Calculated properties

Compound, Symmetry, System, Theory, Remark, Result
cesium potassium copper arsenide CsK2Cu3As2, "R-3m, #166", at 4 GPa, DFT-PBEsol, -, calculated band gap 0.61 eV
radium aluminum indium telluride RaAlInTe4, "I222, #23", "ε_[100] = +1.2%, uniaxial", DFT-r2SCAN, -, volume 39.1 A^3/atom
indium aluminum antimonide In3Al2Sb5, "I-4m2, #119", -, DFT-r2SCAN, without LO-TO splitting, highest-frequency Γ mode without LO–TO splitting 318 cm-1
Ag2HgGeTe4, "I-4, #82", (001) plane strained biaxially by +0.75%, DFT-HSE06, -, calculated smallest direct gap 0.560 eV; strain energy 0.422 meV per atom; average of the two in-plane principal stresses (tension taken as positive) 0.300 GPa